DFT results

Task: estimate the LDA result for PbSiS4 [I-4, #82] (remark: doubtful: it relaxed to a cell whose proportions differ from the given one's by over 8%).
Answer: electron effective mass 0.44 m₀

Task: estimate the r²SCAN result for Ga2CuPt2 [P-3m1, #164] (remark: without LO-TO splitting).
Answer: ω_max(Γ) 216 cm-1

Task: estimate the PET-OMat-S (machine-learned potential) result for AlInMn [Pmmm, #47].
Answer: E_form 0.01 eV per atom

Task: estimate the rVV10 result for Ni3Se5O [R3, #146].
Answer: K0 57 GPa